Relaxed structures from a DFT study of randomly placed Cu atoms on Si sites in NiSi2 (Fm-3m); 5.8 per 100 lattice sites, or 9% of the Si sites

They can include metastable forms, forms that only their symmetry keeps from distorting, and reference structures, such as a clean host or a free molecule. Many lattices were held, and may come from another functional. Learned potentials proposed many of the starting structures, and made any amorphous part.

A periodic cell (12 Cu, 69 Ni and 126 Si atoms), relaxed in PBEsol with the lattice free:
207
Lattice="5.3667 -8.046 8.0265 -10.7529 -8.0458 -2.6624 8.0866 -8.0487 -10.7293" pbc="T T T"
Ni -2.639 -16.105 -13.353
Si -1.261 -14.794 -12.062
Ni -2.653 -13.542 -10.833
Ni 0.007 -16.141 -10.674
Ni 2.628 -13.488 -10.645
Ni 5.475 -10.677 -10.591
Si 4.032 -12.073 -9.465
Si 1.382 -17.457 -9.37
Si 4.057 -14.769 -9.41
Si -1.327 -14.675 -9.357
Si -4.03 -14.635 -9.352
Cu -1.323 -12.057 -9.384
Si 1.268 -12.078 -9.387
Si 4.05 -9.382 -9.383
Si -1.339 -17.424 -9.333
Si 1.329 -14.78 -9.345
Si 6.757 -9.346 -9.323
Ni 5.384 -13.399 -8.063
Ni 2.682 -10.726 -8.051
Ni 0.034 -18.778 -8.024
Ni -2.681 -16.052 -8.006
Ni 2.716 -16.109 -8.021
Ni -2.776 -10.659 -7.968
Ni 5.35 -8.003 -8.015
Ni -5.474 -13.469 -7.934
Ni 0.071 -13.466 -7.947
Ni 8.023 -10.657 -7.934
Si 9.443 -12.164 -6.799
Si -4.066 -12.065 -6.766
Si -1.35 -11.988 -6.773
Si 1.385 -20.122 -6.666
Si -1.328 -17.424 -6.703
Si 1.374 -17.446 -6.677
Si 1.391 -14.764 -6.676
Si -4.04 -14.725 -6.68
Si -1.335 -14.715 -6.681
Si 4.075 -14.736 -6.724
Si 6.807 -14.732 -6.718
Si 1.368 -12.072 -6.694
Si 4.039 -12.062 -6.745
Si -6.831 -11.985 -6.671
Si 6.705 -12.049 -6.71
Si -4.125 -9.368 -6.692
Cu -1.203 -9.386 -6.71
Si 1.269 -9.4 -6.706
Si 3.988 -9.361 -6.717
Si 6.705 -9.32 -6.677
Si 4.01 -6.689 -6.681
Si 4.081 -20.125 -6.643
Si 4.048 -17.422 -6.65
Ni 0.019 -16.091 -5.363
Ni 5.379 -16.028 -5.353
Ni -2.676 -13.397 -5.361
Ni 5.339 -10.688 -5.376
Ni -2.726 -8.095 -5.388
Ni 2.649 -8.053 -5.355
Ni 2.711 -18.78 -5.32
Ni 2.738 -13.416 -5.349
Ni 8.007 -13.322 -5.319
Ni -5.335 -10.8 -5.305
Ni 0.086 -10.825 -5.277
Si 9.453 -14.772 -4.164
Si 6.865 -20.102 -4.077
Si 9.468 -17.552 -4.07
Si 6.768 -17.386 -4.075
Si 9.427 -12.066 -4.054
Si -6.712 -9.366 -4.124
Si -1.345 -9.399 -4.108
Si -1.419 -6.738 -4.066
Si -1.369 -17.396 -4.03
Si 1.364 -17.434 -4.012
Si 4.07 -17.424 -4.008
Si 1.366 -14.755 -4.016
Si 12.132 -14.777 -4.022
Si -4.038 -14.719 -4.036
Si -1.342 -14.742 -4.029
Si 4.06 -14.748 -4.001
Si 6.748 -14.728 -4.029
Si -6.729 -12.066 -4.017
Si -4.019 -12.06 -4.025
Si -1.347 -12.068 -4.011
Si 1.386 -12.096 -3.98
Si 4.047 -12.052 -4.022
Si 6.702 -12.025 -4.03
Si -9.392 -9.368 -3.995
Si 1.341 -9.386 -3.991
Si 4.011 -9.366 -4.022
Si 6.722 -9.367 -4.044
Si -4.065 -9.329 -4.009
Cu -4.047 -6.709 -3.958
Si 3.975 -6.708 -3.989
Si 1.309 -6.615 -4.012
Cu 1.313 -4.046 -4.042
Si 1.368 -20.111 -3.928
Si 4.091 -20.13 -3.936
Ni -0.063 -18.689 -2.766
Ni 5.485 -18.707 -2.773
Ni -2.715 -16.069 -2.71
Ni 2.713 -16.098 -2.693
Ni 8.142 -16.075 -2.746
Ni -5.363 -13.4 -2.685
Ni 0.005 -13.432 -2.689
Ni 5.393 -13.379 -2.681
Ni 10.772 -13.408 -2.719
Ni -7.999 -10.669 -2.739
Ni -2.692 -10.726 -2.683
Ni 2.724 -10.729 -2.666
Ni 8.063 -10.713 -2.711
Ni 0.006 -8.054 -2.713
Ni 5.393 -8.067 -2.69
Ni -2.52 -5.389 -2.652
Ni -5.46 -8.114 -2.597
Ni 2.716 -5.415 -2.607
Cu 1.305 -20.166 -1.384
Si 1.341 -17.495 -1.36
Si 6.775 -17.423 -1.408
Si -4.089 -14.795 -1.351
Si -1.359 -14.75 -1.354
Si 4.039 -14.758 -1.358
Si 12.087 -14.783 -1.38
Si 6.789 -14.731 -1.404
Si 9.429 -14.728 -1.393
Si -6.781 -12.059 -1.359
Si 9.432 -12.06 -1.377
Si -1.348 -9.379 -1.382
Si 4.065 -6.691 -1.352
Si -4.052 -6.596 -1.423
Si 4.043 -17.539 -1.283
Si -1.329 -17.398 -1.297
Si 1.378 -14.757 -1.345
Si -4.056 -12.059 -1.348
Si -1.377 -12.104 -1.291
Si 1.354 -12.087 -1.331
Si 4.035 -12.083 -1.32
Si 6.733 -12.05 -1.324
Si -9.403 -9.501 -1.31
Si -6.74 -9.416 -1.305
Si -4.047 -9.386 -1.341
Si 1.368 -9.354 -1.291
Si 4.039 -9.38 -1.329
Si 6.717 -9.4 -1.341
Si -1.343 -6.754 -1.344
Si -6.738 -6.733 -1.302
Si 1.324 -6.711 -1.321
Cu -4.042 -4.003 -1.313
Si -1.406 -3.998 -1.297
Si 1.328 -4.044 -1.305
Ni 0.008 -10.735 -0.155
Ni 0.05 -16.014 -0.089
Ni 5.478 -16.041 -0.148
Ni -2.789 -13.5 -0.077
Ni 2.763 -7.973 -0.057
Ni 2.697 -13.421 -0.02
Ni 8.095 -13.392 -0.038
Ni -5.368 -10.749 0.024
Ni 5.373 -10.733 -0.007
Ni -2.717 -8.071 -0.025
Ni -0.061 -5.44 -0.04
Cu -1.337 -17.394 1.341
Si 4.008 -14.894 1.277
Si -4.083 -14.777 1.344
Si -1.377 -14.778 1.306
Si 6.728 -14.754 1.287
Si 4.014 -12.106 1.328
Si 9.505 -12.053 1.315
Cu -1.435 -12.026 1.282
Si -1.295 -9.5 1.312
Si -4.016 -9.392 1.341
Cu 1.375 -9.389 1.343
Si 3.957 -9.397 1.334
Si 6.701 -9.388 1.322
Si -1.384 -6.723 1.309
Si 4.058 -6.713 1.338
Cu 1.329 -4.023 1.345
Si 1.345 -14.728 1.379
Si -6.685 -12.086 1.377
Si -3.965 -12.101 1.363
Si 6.705 -12.115 1.386
Si 1.27 -11.983 1.395
Si 1.349 -6.702 1.423
Si -1.235 -4.038 1.363
Ni 8.07 -10.732 2.511
Ni -0.051 -13.46 2.59
Ni 5.304 -13.529 2.559
Ni -0.144 -8.044 2.64
Ni -2.764 -16.006 2.731
Ni -5.369 -13.413 2.735
Ni 2.819 -10.779 2.706
Ni 5.369 -8.094 2.678
Ni 2.845 -5.379 2.687
Ni -2.782 -10.677 2.762
Si -1.271 -12.064 3.933
Si 1.366 -9.353 3.909
Si -1.27 -14.735 4.016
Cu 1.331 -12.094 4.043
Si 4.132 -12.097 4.026
Si 6.805 -9.493 4.024
Si 4.073 -9.432 4.039
Si -1.391 -9.344 4.001
Si 3.993 -6.758 4.044
Cu 1.341 -6.735 4.036
Si -4.015 -14.734 4.077
Ni -0.077 -10.601 5.292
Ni -2.644 -13.397 5.384
Ni 2.773 -8.136 5.418
Ni 5.362 -10.691 5.451
Si 4.056 -9.414 6.752

A periodic cell (12 Cu, 69 Ni and 126 Si atoms), relaxed in PBEsol with the lattice free:
207
Lattice="8.0414 8.0271 -5.3745 -10.7177 8.0185 -2.6936 0.0132 8.0374 13.4717" pbc="T T T"
Si -4.011 14.702 -6.704
Si -1.346 14.731 -6.72
Ni -2.653 13.349 -5.378
Ni 8.013 8.059 -5.333
Ni -0.071 10.595 -5.282
Si 1.338 12.038 -4.13
Si -1.331 14.711 -4.056
Si 4.01 6.748 -4.017
Si -1.364 9.299 -4.007
Cu 4.025 9.323 -4.031
Si -4.014 9.354 -4.028
Si 6.572 9.362 -4.017
Si -6.704 12.034 -4.018
Si -4.002 12.025 -4.026
Si -1.323 12.017 -4.043
Si 4.038 11.995 -4.04
Si -4 14.665 -4.006
Si 1.355 14.74 -4.016
Si 1.415 9.325 -3.934
Ni 2.676 5.323 -2.688
Ni -0.07 7.916 -2.745
Ni -5.34 8.037 -2.685
Ni -8.047 10.691 -2.694
Ni -2.664 10.694 -2.665
Ni 2.667 10.827 -2.711
Ni -5.335 13.335 -2.652
Ni -0.003 13.386 -2.704
Ni -2.668 16.04 -2.716
Ni 5.404 7.934 -2.596
Si -1.383 4.044 -1.357
Si 1.323 4.019 -1.352
Si -1.363 6.661 -1.354
Si -9.394 9.36 -1.364
Si -6.695 9.353 -1.357
Si 3.919 9.361 -1.35
Si 6.681 9.359 -1.359
Si 4.02 12.057 -1.388
Si -1.343 14.719 -1.352
Si 1.339 14.709 -1.356
Si -4.117 17.396 -1.415
Si -1.36 17.388 -1.354
Si -4.133 4.007 -1.334
Si -6.669 6.644 -1.339
Si 4.024 6.646 -1.303
Si -4.009 6.704 -1.346
Si 1.334 6.739 -1.35
Si -3.993 9.357 -1.339
Si -1.212 9.368 -1.333
Cu 1.322 9.352 -1.328
Si -6.702 12.034 -1.326
Si -4 12.03 -1.318
Si -1.322 12.047 -1.341
Si 1.325 11.975 -1.347
Si -4.015 14.722 -1.335
Ni -2.651 2.741 -0.056
Ni 5.423 10.793 -0.128
Ni -2.747 18.656 -0.096
Ni -0.018 5.342 -0.019
Ni 2.698 7.885 0.019
Ni -8.026 8.048 0.011
Ni -2.651 8.054 -0.007
Ni -5.347 10.684 0.007
Ni -2.665 13.388 0.007
Ni 2.679 13.387 -0.037
Ni -5.237 16.054 0.008
Ni -0.009 16.056 -0.02
Ni -5.275 5.46 0.083
Ni -0.044 10.789 0.09
Si -1.348 4.009 1.333
Si 1.311 4.002 1.321
Si -1.325 6.689 1.317
Si 1.345 6.658 1.34
Si -9.382 9.382 1.344
Si 1.456 9.375 1.342
Cu 4.048 9.398 1.302
Si -3.97 12.005 1.343
Si 4.065 12 1.298
Si 6.718 12.051 1.313
Si 1.307 14.688 1.317
Si 4.047 14.671 1.33
Si -4.025 17.407 1.342
Si -3.976 6.728 1.377
Si -6.696 9.396 1.364
Si -3.989 9.368 1.364
Si -1.286 9.363 1.36
Si -9.377 12.04 1.363
Si -6.695 12.12 1.372
Si -1.352 12.066 1.391
Si 1.348 12.079 1.361
Cu -6.693 14.681 1.359
Si -4.074 14.722 1.401
Si -1.37 14.771 1.362
Si 1.374 17.361 1.353
Si -1.333 17.492 1.366
Cu -1.365 19.99 1.42
Si 4.031 6.743 1.462
Ni 2.614 5.269 2.644
Ni -0.015 7.958 2.619
Ni 2.645 15.919 2.623
Ni -0.006 2.663 2.671
Ni -2.649 5.383 2.679
Ni -5.348 8.065 2.717
Ni -8.037 10.704 2.701
Ni -2.644 10.669 2.725
Ni 2.717 10.867 2.682
Ni -5.214 13.241 2.711
Ni -0.043 13.414 2.719
Ni 5.395 13.381 2.667
Ni -2.673 16.095 2.702
Ni 0.157 18.601 2.737
Ni -5.299 18.766 2.673
Ni -2.753 21.528 2.688
Si -1.289 4.062 3.999
Si -3.997 6.696 4.032
Si -1.284 6.699 4.034
Si 1.455 6.79 4.042
Si 3.964 9.324 3.958
Si -1.211 9.357 4.049
Cu 1.296 9.438 3.965
Si 4.083 12.064 4.036
Si 6.81 12.06 4.028
Cu -6.622 14.721 4.036
Si 6.709 14.746 4.014
Si -4.095 14.757 4.046
Si 4.069 14.78 4.049
Si -6.649 17.371 3.999
Si -3.984 17.441 4.038
Si -3.895 20.072 4.045
Cu -1.314 20.063 4.048
Si -6.692 9.41 4.064
Si -3.991 9.376 4.091
Si -9.39 12.036 4.098
Si -3.984 12.002 4.097
Si 1.347 12.01 4.055
Si -6.682 12.109 4.075
Si -1.355 12.07 4.07
Si 1.334 14.701 4.06
Si -1.377 14.773 4.059
Si 1.48 17.335 4.083
Si -1.31 17.48 4.062
Ni -8.084 13.34 5.346
Ni 0.042 5.371 5.363
Ni -2.659 8.023 5.377
Ni 2.651 8.139 5.446
Ni -5.342 10.69 5.425
Ni -2.71 13.423 5.401
Ni 2.71 13.395 5.38
Ni -0.008 16.046 5.414
Ni -5.268 16.193 5.398
Ni 0.015 21.563 5.416
Ni -0.045 10.799 5.455
Ni 5.432 16 5.482
Ni -2.7 18.683 5.493
Ni 2.68 18.682 5.463
Si -1.299 6.677 6.704
Si 1.44 6.718 6.721
Si -1.317 9.371 6.726
Si -1.358 12.092 6.738
Si 1.372 12.065 6.735
Si 4.107 12.063 6.708
Si -9.3 14.746 6.729
Si -4.153 14.705 6.749
Si 1.328 14.705 6.729
Si -6.79 17.326 6.717
Si -1.214 20.058 6.678
Si -4.004 9.343 6.833
Si 1.339 9.412 6.777
Si -4.037 12.039 6.762
Si -6.789 12.12 6.796
Cu -6.667 14.71 6.764
Si -1.367 14.722 6.753
Si 4.037 14.706 6.762
Si 6.727 14.727 6.801
Si -4.031 17.401 6.791
Si -1.342 17.372 6.778
Si 1.326 17.443 6.798
Si 4.026 17.372 6.785
Si -3.988 20.058 6.762
Cu 1.324 20.106 6.836
Ni -0.039 7.983 8.008
Ni -2.602 10.749 8.026
Ni 2.782 10.793 8.007
Ni 2.618 15.975 8.047
Ni -0.002 13.37 8.089
Ni 5.395 13.384 8.126
Ni -2.718 16.016 8.105
Ni -5.354 18.739 8.129
Ni -5.307 13.267 8.189
Ni -8.049 16.072 8.203
Cu -3.987 9.311 9.392
Si -1.323 9.35 9.43
Cu 1.334 9.398 9.38
Si -1.356 12.042 9.436
Si 1.356 11.956 9.418
Si 4.048 12.041 9.438
Si -9.394 14.675 9.41
Si -6.669 14.705 9.369
Si -4.045 14.671 9.44
Si -1.372 14.674 9.42
Si 1.344 14.673 9.437
Si -6.696 17.38 9.432
Si -4.027 11.886 9.473
Si -6.773 12.016 9.557
Ni -0.062 10.773 10.831
Ni -2.718 13.371 10.783
Si -1.345 9.378 12.134
Si 1.301 9.376 12.066

A periodic cell (12 Cu, 69 Ni and 126 Si atoms), relaxed in PBEsol with the lattice free:
207
Lattice="-2.6865 -13.4443 -0.0117 -10.7182 2.6763 -8.0417 5.3481 -2.6955 -13.3946" pbc="T T T"
Ni -7.986 -13.393 -21.373
Si -6.706 -9.444 -20.154
Si -6.718 -6.74 -20.19
Si -6.691 -12.054 -20.111
Si -6.696 -4.045 -20.063
Si -3.95 -1.36 -20.065
Ni -8.032 -10.732 -18.771
Ni -5.451 -8.143 -18.822
Ni -5.476 -13.343 -18.749
Ni -5.355 -2.685 -18.749
Si -4.042 -12.159 -17.423
Si -9.384 -12.07 -17.447
Si -6.731 -12.073 -17.408
Si -6.714 -9.416 -17.414
Si -4.03 -9.351 -17.423
Si -6.639 -6.731 -17.428
Cu -4.017 -6.725 -17.424
Si -1.44 -6.715 -17.415
Si -4.036 -4.148 -17.434
Si -6.708 -4.024 -17.426
Si -1.306 -3.973 -17.446
Si -3.954 -1.363 -17.351
Cu -1.321 -1.36 -17.436
Si -6.674 -1.341 -17.441
Ni -5.374 -10.748 -16.064
Ni -8.046 -8.065 -16.076
Ni 0.001 -5.403 -16.09
Ni -2.718 -2.841 -16.105
Ni -8.042 -2.656 -16.091
Ni -5.417 0.063 -16.139
Ni -2.689 -13.346 -15.987
Ni -2.624 -8.16 -15.989
Ni -5.451 -5.322 -16.009
Si 1.323 -12.151 -14.752
Si -9.485 -12.116 -14.766
Si -9.396 -9.422 -14.754
Si 1.424 -9.407 -14.764
Si -4.028 -6.708 -14.83
Si 1.322 -6.738 -14.767
Si -1.331 -4.057 -14.782
Si -6.599 -1.357 -14.757
Si -1.482 -1.335 -14.836
Si -1.42 -14.777 -14.737
Si -6.73 -12.197 -14.746
Si -4.043 -12.066 -14.707
Si -1.326 -12.098 -14.707
Si -6.725 -9.432 -14.744
Si -4.017 -9.432 -14.714
Si -1.288 -9.447 -14.694
Si -9.406 -6.754 -14.727
Si -6.722 -6.731 -14.732
Si -1.318 -6.737 -14.743
Si -6.741 -4.009 -14.717
Si -4.05 -3.981 -14.712
Cu -4.025 -1.338 -14.721
Si 1.383 -4.056 -14.642
Ni -0.11 -2.641 -13.485
Ni -0.013 -13.502 -13.398
Ni -8.066 -10.789 -13.429
Ni -2.658 -10.755 -13.36
Ni 2.606 -10.829 -13.379
Ni -5.385 -8.076 -13.422
Ni 0.016 -8.088 -13.389
Ni 2.674 -5.532 -13.398
Ni -8.05 -5.406 -13.396
Ni -2.666 -5.391 -13.434
Ni -7.947 -0.091 -13.35
Ni -5.318 -13.358 -13.323
Ni -5.43 -2.761 -13.315
Si 1.33 -12.152 -12.089
Si -1.333 -12.148 -12.056
Si -9.439 -9.462 -12.108
Si -6.698 -9.451 -12.084
Si -4.041 -9.419 -12.059
Si 1.359 -9.398 -12.066
Si -9.395 -6.782 -12.118
Si -1.37 -6.758 -12.075
Si -4.041 -6.702 -12.119
Si -9.39 -4.053 -12.075
Si -1.265 -4.061 -12.071
Si -3.964 -4.034 -12.078
Cu 1.301 -4.038 -12.051
Si 3.95 -4.045 -12.139
Si 1.315 -1.468 -12.057
Si -9.351 -1.387 -12.089
Si -4.023 -1.347 -12.133
Si -1.34 -1.344 -12.077
Si 1.347 -14.79 -12.043
Si -9.397 -12.122 -12.048
Si -6.717 -12.084 -12.049
Si -3.99 -12.094 -12.021
Si -1.342 -9.405 -11.971
Si -6.696 -6.725 -11.992
Si 1.321 -6.692 -12.035
Si -6.733 -4.069 -12.036
Si -6.693 -1.389 -12.008
Ni 0.059 -10.812 -10.808
Ni -8.104 -8.162 -10.845
Ni -2.791 -8.034 -10.794
Ni -10.629 -5.467 -10.783
Ni -5.292 -5.311 -10.791
Ni -2.653 -13.48 -10.724
Ni -10.759 -10.789 -10.745
Ni -5.348 -10.747 -10.717
Ni 2.675 -8.086 -10.692
Ni -0.089 -5.505 -10.661
Ni -8.079 -2.757 -10.708
Ni -2.673 -2.694 -10.742
Ni 2.727 -2.634 -10.667
Ni -5.358 0.01 -10.709
Si 1.317 -4.048 -9.485
Si -6.693 -12.093 -9.387
Si -4.034 -12.135 -9.395
Si 1.36 -12.065 -9.41
Si -1.326 -12.041 -9.412
Si -12.053 -9.408 -9.392
Si -9.382 -9.43 -9.421
Cu -1.35 -9.415 -9.383
Si 1.261 -9.416 -9.378
Si -6.652 -9.29 -9.415
Si -1.382 -6.89 -9.364
Si -9.262 -6.736 -9.393
Cu -6.758 -6.695 -9.426
Si -4.113 -6.724 -9.405
Si 1.334 -6.729 -9.354
Si -6.731 -4.136 -9.38
Si -1.383 -4.101 -9.4
Si -9.402 -1.389 -9.393
Si -6.75 -1.351 -9.415
Si -4.013 -1.352 -9.413
Si -1.343 -1.36 -9.393
Si -9.492 1.336 -9.408
Si -9.398 -12.082 -9.314
Si -3.941 -9.416 -9.276
Si -4.011 -4.058 -9.314
Si -9.487 -4.045 -9.333
Si 1.344 -1.34 -9.275
Ni -5.424 -2.646 -8.159
Ni 0.058 -13.362 -8.113
Ni -7.952 -10.669 -8.137
Ni -10.685 -8.069 -8.093
Ni -2.653 -5.494 -8.095
Ni -0.084 -2.772 -8.118
Ni -8.119 -0.025 -8.138
Ni -2.686 -0.026 -8.05
Ni -2.708 -10.93 -8.035
Ni -5.337 -8.049 -8.031
Ni -8.121 -5.301 -7.954
Ni 0.061 -8.037 -7.947
Ni -10.669 -2.634 -7.948
Si -1.452 -9.44 -6.783
Si -6.727 -6.726 -6.788
Si -6.683 -1.237 -6.76
Si -1.385 -12.229 -6.698
Si -6.789 -12.112 -6.722
Si -4.112 -12.057 -6.659
Si -9.351 -9.509 -6.708
Si -6.623 -9.399 -6.711
Si -9.383 -6.751 -6.707
Si -4.024 -6.728 -6.678
Si -1.334 -6.721 -6.675
Si 1.359 -6.677 -6.693
Si -1.43 -4.062 -6.717
Si -6.616 -4.007 -6.72
Cu -4.031 -4.042 -6.701
Si 1.335 -3.934 -6.728
Si -3.972 -1.486 -6.742
Si -9.349 -1.31 -6.687
Si -1.253 -1.325 -6.688
Cu 1.32 -1.34 -6.689
Cu -6.686 1.35 -6.706
Cu -4.003 -9.446 -6.63
Si -9.369 -4.005 -6.57
Ni -0.053 -10.79 -5.405
Ni -8.064 -8.083 -5.37
Ni 0.017 -5.365 -5.374
Ni -7.934 -2.606 -5.433
Ni -5.223 -0.145 -5.403
Ni -2.787 -13.379 -5.263
Ni -5.498 -10.812 -5.282
Ni -2.602 -7.997 -5.281
Ni -5.465 -5.454 -5.32
Ni -2.578 -2.63 -5.309
Si -4.064 -4.018 -4.156
Si -4.031 -9.423 -4.114
Si 1.324 -1.366 -4.117
Si -6.878 -12.104 -4.008
Si -4.113 -12.083 -3.98
Si -1.374 -12.101 -4.026
Si -6.733 -9.397 -4.003
Si -1.334 -9.428 -4.039
Si -6.723 -6.769 -4.016
Si -4.039 -6.717 -4.032
Si -1.329 -4.038 -4.045
Si -3.988 -1.381 -3.986
Si -1.311 -6.698 -3.921
Si -1.356 -1.324 -3.878
Ni -2.749 -5.296 -2.779
Ni 0.061 -2.774 -2.752
Ni -2.687 -10.756 -2.677
Ni -5.331 -8.088 -2.674
Ni -2.8 0.067 -2.68
Si -1.315 -9.329 -1.367
Cu -1.326 -6.689 -1.368
Si -1.323 -4.067 -1.367
Si -4.035 -12.196 -1.349
Cu -1.319 -1.346 -1.347
